DFT-LDA run on MgZnS2 in P-4m2 (remark: doubtful: it includes the strain energy of another functional's geometry) finished: energy of mixing from ZnS and MgS in the F-43m structure = 16.67 meV/atom